compound & symmetry & observed & method & E$_{hull}$ [meV atom⁻¹] & cohesive energy E$_c$ [eV/atom] & crystal density [g/cm^3] \\
\hline
rhombohedral chromium(III) sulfide & R$\bar{3}$, no. 148 & density 3.77 g/cm³ (rhombohedral); Cr2S3 (phase not stated): cohesive energy 4.05 eV per atom (heats of formation) & r2SCAN & 0.0 & 4.21 & 3.86 \\